Crystal & Symmetry & Theory & Bulk modulus [GPa] \\
\hline
TaIrGe & F-43m & DFT-r2SCAN & 217 \\
Cu2I4Zn & P-42m & DFT-PBEsol & 28 \\